DFT results

Mo(110), with half a layer of O in threefold hollows (2×1), intact adsorbed SiF4, coverage 0.89 per nm² / r2SCAN on r2SCAN+rVV10 geometries (remark: partly dissociated, with a bond stretched by over 18%; at best metastable, as a reacted form is lower) / WF after adsorption: 5.87 eV
(2×2)-O/Ru(0001) (0.25 ML, hcp hollow), intact adsorbed BF3, coverage = 0.99/nm2 / r2SCAN on r2SCAN+rVV10 geometries / WF after adsorption: 6.08 eV
bare RuAl (110) substrate, reacted NbCl5 (split into Cl3Nb (on Al and Ru) and 2 × Cl (on Al and Ru)), coverage = 1.00/nm2 / r2SCAN on r2SCAN+rVV10 geometries (remark: other products may be lower) / WF after adsorption: 5.14 eV
clean Rh(111) surface, intact adsorbed HNMe2, coverage = 1.01/nm2 / r2SCAN on r2SCAN+rVV10 geometries / WF after adsorption: 4.02 eV
bare Cu(111), reacted AsCl3 (split into As (on Cu) and 3 × Cl (on Cu)), coverage 1.14 per nm² / r2SCAN on r2SCAN+rVV10 geometries (remark: other products may be lower) / WF after adsorption: 5.29 eV
bare NiAl (110) substrate, intact adsorbed CH3, coverage = 1.08/nm2 / r2SCAN on r2SCAN+rVV10 geometries / WF after adsorption: 4.42 eV
clean C54-TiSi2(001) slab, adsorbed atomic Cl, coverage = 0.64/nm2 / r2SCAN on r2SCAN+rVV10 geometries (remark: the thin slab distorts; the surface is metastable, as it has a lower form; includes a rearrangement of the slab; a bond of the surface opens) / WF after adsorption: 4.52 eV
bare Ir(111), reacted SnCl4 (split into Cl3Sn (on Ir) and Cl (on Ir)), coverage 0.98 per nm² / r2SCAN on r2SCAN+rVV10 geometries (remark: other products may be lower) / WF after adsorption: 5.20 eV
bare TiN(100), adsorbed product of the step MoO2Cl* → MoO2* + Cl* (earlier: MoO2Cl2 dissociates at its bond to Cl), coverage 0.86 per nm² / r2SCAN on r2SCAN+rVV10 geometries (remark: the product may have lower forms) / WF after adsorption: 4.70 eV